First-principles data

- reaction AlH3(N(CH3)3)* → AlH2(N(CH3)3)* + H* on Al-terminated γ-TiAl(110) precovered with 8.8 CH3 per nm², 1.37 nm² cell: harmonic transition-state theory on RPBE//rev-vdW-DF2 (remark: the surface itself rearranges; counts from the reactant's rearranged layer; the search may have missed a lower arrangement of the layer; may include a further rebuilding of the surface; the layer is metastable; may be too fast, as any rise to the separated fragments isn't counted) log10 γ (reaction probability per gas-phase collision with the surface, no blocking by the layer, 300 °C) -12.9
- Cu [Fm-3m], periodically ordered alloy containing 1 Zn_Cu per 16 Cu lattice sites, neutral Cu15Zn cell of symmetry Im-3m, in tension along [110], other stresses relaxed: DFT (r2SCAN) volume strain εV in tension at ε = 1% 0.3 %, volume strain εV in tension at ε = 2.5% 0.7 %, volume strain εV in tension at ε = 5% 1.2 %, volume strain εV in tension at ε = 6.2% 1.4 %, volume strain εV in tension at ε = 7.5% 1.5 %, volume strain εV in tension at ε = 8.1% 1.5 %
- Si2H6 fragmentation from the adsorbed state to give 2 SiH3* on Si-terminated, (210)-oriented HfSi (cell edges b < c < a): r2SCAN+rVV10//rev-vdW-DF2 (remark: the same calculation in rev-vdW-DF2 missed its lab check; an adsorbate has partly split) ETS − EIS, with the adsorbed reactant as initial state 0.66 eV
- orthorhombic (Pca2_1) Hf0.5Zr0.5O2(001) ferroelectric capacitor with Mo(110) electrodes at zero bias, 8 cation planes thick, ordered alloy, bcc Mo strained to fit the film, abrupt single-domain model, polarization counted from cubic fluorite, with 1/6 O removed for each outermost cation at its top interface, at the top electrode: RPBE on r2SCAN+rVV10 geometries (remark: the same calculation in r2SCAN+rVV10 missed its lab check; includes any change in the interface's bonding) n-type Schottky barrier for P away from the electrode relative to P toward it 0.00 eV
- an α-In2Se3-type monolayer of Al2SSe2 (Se-Al-S-Al-Se from the bottom), in a form that is polar, but stacked as AbBaC, on the polar form's lattice: DFT (r2SCAN) (remark: not checked against measurements) E − E_polar 7.68 meV per 5-atom cell
- m-ZrO2 (-111) slab in vacuum (P21/c, 6 cation layers), with 2 H2O taken up on each face, doped with 2 N for O and 1 O vacancy per 44 Å² cell, dopants in the middle layers: PBEsol on r2SCAN+rVV10 geometries (remark: not checked against measurements) nitrogen incorporation energy with uptake of NH3 and release of H2O 2.875 eV per N
- wurtzite ZnO [P63mc], In on Zn's site next to a vacancy of O, in its lowest form at each charge: DFT (r2SCAN) (remark: not checked against measurements) relaxation volume in charge state +1 with the Fermi level at the valence band maximum 2.8 Å^3, charge-state +1 relaxation volume, Fermi level pinned to the conduction band edge 4.4 Å^3, rate of change of the formation energy with equibiaxial tensile strain in (001), charge +1, Fermi level at the top of the valence band -32 meV/%, rate of change of the formation energy with uniaxial-stress tensile strain along [100], q = +1, Fermi energy at the valence band edge, lowest value over orientations -12 meV/%, strain coefficient of the formation energy (tension positive) for uniaxial loading along [100] with free lateral relaxation, most positive over orientations, charge +1, Fermi level at EV -6 meV/%
- an extra Be atom in fluorosilicate glass (SiOF) with 7% F, charge +1, Fermi level at mid-gap, mean over cells' lowest sites: DD-PBE0 on r2SCAN geometries (remark: not checked against measurements; the glass is a bond-switching model) formation energy with μ_Be set to the energy of an isolated Be atom -2.32 eV
- monolayer h-BN under 3% of biaxial tension: HSE06+D3(BJ)//r2SCAN+rVV10 (remark: a thin slab's edges, which may be those of its other face) valence band maximum relative to the vacuum level -6.68 eV, conduction band minimum relative to the vacuum level -0.94 eV
- monoclinic HfO2 [P21/c], Lu on Hf's site next to Sc on Hf's site, charge -1, spin 1/2, about C1 symmetry, nucleus: Lu with 7 O at 2.14 to 2.33 Å, part of the defect, 2.24 Å from the atom with the most spin: hybrid DFT (HSE06) (remark: this charge is never the stable one; the isotropic part lacks core polarization) isotropic ¹⁷⁵Lu hyperfine coupling a -34.7 MHz, anisotropic ¹⁷⁵Lu hyperfine constant b (A∥ = a + 2b) 1.39 MHz
- As2Se3 glass, reaction As-As + HCl → As-Cl + H-As of one molecule with one As-As bond, at one 2.52 Å bond picked as typical, with the attacked As bonded to 2 Se and 1 As, and the leaving As to 2 Se and 1 As at angles of 93° and 106° to the bond: r2SCAN+rVV10 (remark: not checked against measurements; a learned potential made the glass) encounter complex energy relative to the infinitely separated molecule and glass -0.26 eV
- amorphous indium gallium oxide with an atomic In:Ga ratio of 3:1, O atom (bonded to 4 In; 3.59 Å from the defect) at an O vacancy holding two H (charge +2; as one H on metal and a hydroxyl; the missing O was bonded to 3 In and 1 Ga; nearest metals Ga at 2.0 Å, In at 2.1 Å, In at 2.2 Å, In at 2.4 Å and In at 3.6 Å): DFT (r2SCAN) (remark: such values missed their lab check; a learned potential made the glass; the sign means little, as η is near 1) nuclear quadrupole coupling constant C_Q of ¹⁷O 2.58 MHz, quadrupole asymmetry parameter η 0.93
- GaN, As_{i}, charge +3: DFT (PBEsol) interatomic distance r(As–Ga) to the 4th closest Ga atom 2.56 angstrom
- distorted cubic TaN(100) without adsorbates, C atom (bonded to 3 C and Ru) of intact adsorbed Ru(EtCp)2, coverage 0.65 per nm²: r2SCAN+rVV10 (remark: the thin slab distorts; the surface is metastable, as it has a lower form; a lower magnetic state wasn't used; partly dissociated, with a bond stretched by over 18%; a bond of the surface opens) shortest C–C bond length 1.42 angstrom, largest bonded C–C distance 1.49 angstrom, r(C-Ru) 2.41 angstrom, z − z(top heavy atom of the adsorbate-free surface) 3.1 angstrom
- gas-phase ligand exchange Ir(Me-amd)(CO)2 + SiH3N(CH3)2 → Ir(N(CH3)2)(CO)2 + SiH3N(C(CH3)(NCH3))(CH3), Me-amd: N,N'-dimethylacetamidinate: ωB97M-V//ωB97X-D3(BJ) (remark: not checked against measurements; a far lower saddle may exist) enthalpy change at 298 K from the separated reactants to the singlet activated complex of step 2 of 2 60.1 kJ mol⁻¹
- bare Ag(111) surface, ordered monolayer of the phosphonic acid C11H23O3P (R-PO(OH)2 → RPO3H* + ½ H2, R = undec-10-enyl): optB88-vdW on rev-vdW-DF2 geometries (remark: not checked against measurements; a small difference, which magnifies errors) differential reaction energy per molecule from 3.47 to 3.97 molecules/nm² (negative = favorable) -2.8 eV, differential reaction energy per molecule from 3.97 to 4.63 molecules/nm² (negative = favorable) -2.1 eV
- aqueous-phase [Cu(HO2)(H2O)5]2+, octahedral, triplet, ligand bound by 1 OH, protonated at coordinated O; ligand, in any protonation state: peroxide: B3LYP-D4/C-PCM with no outer waters (remark: a ligand is largely a radical, so the oxidation state is only formal) bond length from Cu to the ligand's OH 2.559 Å, shortest Cu–O(water) distance 2.002 angstrom, longest Cu–OH2 bond length 2.245 angstrom
- AlSb [F-43m], Cl on Sb's site, neutral, Cl relaxed off the site, like an interstitial beside a vacancy: r2SCAN + T-matrix and Boltzmann transport (remark: this method missed its lab check) critical defect density nc for a 10% loss of lattice thermal conductivity (LTC) at 300 K 1.8e+18 cm^-3, critical defect density nc for a 50% loss of lattice thermal conductivity (LTC) at 300 K 2.4e+19 cm^-3
- SiH3 on the N(CH3)2-modified NbSi2(10-12) slab (silicon termination, initial N(CH3)2 surface density 3.9 per nm²), 1.53 nm² cell: r2SCAN+rVV10//rev-vdW-DF2 (remark: the same calculation in rev-vdW-DF2 missed its lab check on clean surfaces) formation energy relative to SiH4(g) and H2(g) -0.49 eV, weakening of adsorption relative to the clean surface (positive if weaker) 0.49 eV
- hydroxylated α-quartz SiO2(0001) (9.7 geminal silanols/nm²), etch step (*O)2SiCl2 + HCl(g) + H2O(g) → (*O)SiCl3 + *OH + H2O(g) (HCl breaking the Si-O back bond, with H2O as the proton's relay), 1.44 nm² cell: HSE06-D3(BJ)//r2SCAN+rVV10 (remark: not checked against measurements; a proton is already shared or passed in the adsorbed state) ΔE_ads of the co-adsorbed reactant pair (negative if favorable) -0.95 eV
- clean Mo(110) surface, band of the rock of CH3 bonded to Mo and Si (mixed with the rock of CH3 bonded to Si; the highest in wavenumber of 3 such; one mode per cell) at the reacting site after the step SiMe3(NMe2) → SiMe3* + NMe2*, 1.1 nm² cell: r2SCAN+rVV10 (remark: such values missed their lab check in r2SCAN+rVV10; the product may have lower forms) harmonic vibrational frequency 848 cm^-1, harmonic wavenumber ν̃ of the deuterated analogue (D instead of H) 684 cm^-1
- amorphous gallium zinc oxide with an atomic Ga:Zn ratio of 1:2, O atom (bonded to 4 Zn; 2.94 Å from the defect) at an O vacancy (charge 0; the missing O was bonded to 1 Ga and 3 Zn; nearest metals Ga at 1.4 Å, Zn at 2.0 Å, Zn at 2.4 Å, Zn at 2.5 Å and Ga at 3.4 Å): LAK on r2SCAN geometries (remark: such values missed their lab check; a learned potential made the glass; includes a lasting rearrangement of the glass) nuclear quadrupole coupling constant C_Q of ¹⁷O 2.39 MHz
- strontium-doped ZrO2 in the polar Pca2_1 phase, Sr on 6.25% of cation sites with compensating V_O on 3.12% of O sites, clamped to the polar phase's (001) plane at 0% biaxial strain, in its own lowest orientation, one quasi-random Zr30Sr2O62 cell: HSE06 on r2SCAN+rVV10 geometries (remark: not checked against measurements) highest occupied electronic level measured from that of the polar Pca2_1 film, with energies lined up at the anions 0.00 eV, conduction band edge relative to that of the polar Pca21 film, with levels aligned at the anions 0.00 eV
- initially clean Si(100)-p(2×2) (asymmetric dimers) with 13.5 Br/nm² added, recoil ejection of SiBr3 from the surface, kick along the outward normal to the group SiBr3 as a whole, which has 1 Si-Si bond to the surface and whose Si lies 2.04 Å below the highest atom, 1.18 nm² cell at 0 K: PBEsol on r2SCAN geometries (remark: the same calculation in r2SCAN missed its lab check on differences between elements' cohesive energies) neutral SiBr3 removal energy at frozen geometry 2.54 eV